Calculated properties

## ScMnAsO (space group P4/nmm), +1% biaxial strain in the (001) plane
HISS results
total magnetic moment per atom: 1.19 μ_B/atom

## WCr3Sb8 (space group No. 89), -3.6% equibiaxial strain in (110), other strain components zero
PBEsol results
total magnetic moment per atom: 0.38 μ_B/atom

## Ba2OsBiO6 (space group R-3), at 3 GPa
HISS results
remark: not the ground state
total magnetic moment per atom: 0.30 μ_B/atom

## Fe4TiTa (space group No. 216), at the lattice parameters of HfTiFe4
r²SCAN+rVV10 results
remark: doubtful
total magnetic moment per atom: 1.23 μ_B/atom